[r2SCAN] Co2Ga2Se2S3 (space group C2, no. 5): largest atomic moment = 2.24 μB, magnetisation = 0.00 T, lead of parallel spins over the best other order = -107 meV per magnetic atom
[PBE] HoAl4 (space group Imma): bulk modulus = 77 GPa
[r2SCAN] Gd6Tl2BN (space group Fm-3m, no. 225): bulk modulus = 72 GPa
[r2SCAN+rVV10] Mg2In2Se5 (space group C2): calculated band gap = 1.9 eV